Calculated properties

Within r²SCAN ΔSCF on r²SCAN+rVV10 geometries, a surface W atom (bonded to 10 W, and to O and C of the adsorbate; level with the adsorbate-free surface's top heavy atom; one of 2 alike) beside intact adsorbed CoCp(CO)2 on bare W(110) (coverage 0.88 per nm²) (remark: its lab check passed, but had no case like this; at best metastable, as a reacted form is lower) is found to have a W 4f7/2 BE (vs. EF, one-point calibration to experiment) of 31.47 eV, a W 4f7/2 BE shift from the substrate signal of 0.08 eV, an initial-state component of the W 4f7/2 binding energy shift with respect to the substrate line of 0.19 eV and a core-hole screening contribution to the W 4f7/2 BE shift relative to the substrate signal of -0.11 eV.